Simulation summary

Pd3PtTe6 (space group Cm)
functional: r2SCAN
remark: doubtful: it includes the strain energy of another functional's geometry
energy of mixing from Pt2Te3 and Pd2Te3 in the R-3m structure: 14.42 meV/atom